Simulation summary

1. In2Mn2O7 (Fd-3m): r²SCAN total magnetic moment per atom 0.5 Bohr magnetons per atom
2. spinel trizirconium tetranitride: r²SCAN total magnetic moment per atom 0.0 Bohr magnetons per atom
3. AlLiGe2P4 (I-4): r²SCAN total magnetic moment per atom 0.0 Bohr magnetons per atom
4. Co6Fe6BaB6 (R-3m): r²SCAN total magnetic moment per atom 1.0 Bohr magnetons per atom